compound & symmetry & method & magnetic moment per atom [μB per atom] \\
\hline
monoclinic NbAuSbTe4 & #12 & r2SCAN+rVV10 & 0.00 \\
ZnCO3·5H2O & P-1 & r2SCAN+rVV10 & 0.00 \\